crystal  space group  method  result
NbMn2Pd9  P4/mmm  r²SCAN  mean Bader charge (Nb) 1.55 e; mean Bader charge (Mn) 0.95 e; mean Bader charge (Pd) -0.38 e
SrAl2SiO6  C2/c  r²SCAN  electron mass (along b) 0.47 m_e; electron mass (across that direction) 0.46 m_e
La2CoSb4  P-4m2  r2SCAN+rVV10  mean Bader charge (La) 1.51 e; mean Bader charge (Co) -0.24 e; mean Bader charge (Sb) -0.70 e
Pb2(BO3)Br  P321  r²SCAN  gap slope with pressure -4.7 meV/GPa; calculated gap slope with log volume 0.14 eV; calculated least direct gap slope with log volume 0.22 eV; hydrostatic bulk modulus 29.6 GPa